First-principles data

| Crystal | Case | Functional | Minimum Pd–Te interatomic distance in charge state 0 [Å] |
|---|---|---|---|
| α-molybdenum(IV) telluride | palladium in an interstitial position (Pd_i) | HSE06 | 2.52 |